Calculated properties

* freestanding (101)-oriented ZrO2 thin film 6 cation layers thick, cut from the ferroelectric orthorhombic Pca2_1 phase, polar axis along c, 1×2 supercell, 1 O²⁻ transferred from the negative to the positive surface per 74 Å²: r2SCAN+rVV10 (remark: not checked against measurements) E_vac(P+ face) − E_vac(P− face) 0.24 eV
* freestanding (111)-oriented Hf0.5Zr0.5O2 thin film 10 cation layers thick, cut from the ferroelectric orthorhombic Pca2_1 phase, c as the polar axis, Hf layers alternating with Zr layers, 45 Å² surface cell with 4 H2O added to each side and 1 H⁺ removed from the positive side and placed on the negative side: r2SCAN on r2SCAN+rVV10 geometries (remark: not checked against measurements; some molecules are loosely bound and turn easily; sensitive to the arrangement of H) E_vac(P+ face) − E_vac(P− face) 0.85 eV